crystal; case; functional; remark; result
methylated a-SiO2 slab modeling SiOCH, bearing 2.8 Si-CH3 groups and 1.4 OH groups per nm²; "reaction O-[C3H9Si]* + HfCl4 → O-HfCl3* + [C3H9Si]Cl at a full inhibitor layer of (dimethylamino)trimethylsilane (bound by SiMe3(NMe2) + H* → SiC3H9* + C2H7N; 0.7 per nm²), A = 1.45 nm², P = 10 Pa"; transition-state theory on HSE06-D3(BJ)//r²SCAN+rVV10; "not checked against measurements; one patch of a glass that a learned potential made; the slab may have a lower form; with estimated vibrations"; "log10 of the site-normalized net reaction rate in s⁻¹ at 150 °C, with competing channels neglected -10.4; log10 of the site-normalized net reaction rate in s⁻¹ at 250 °C, with competing channels neglected -8.4; log10 of the site-normalized net reaction rate in s⁻¹ at 350 °C, with competing channels neglected -7.0"
reaction Ir(EtCp)(chd)* → Ir(EtCp)* + chd* on Ir(211) precovered with 1.6 (EtCp) per nm²; 1.82 nm² cell, chd: 1,3-cyclohexadiene; optB88-vdW//rev-vdW-DF2; "the same calculation in rev-vdW-DF2 missed its lab check on clean surfaces' barriers; it binds differently on the clean surface; the clean surface's value is doubtful"; ΔEa,app (covered − clean), with gas-phase reference states 1.88 eV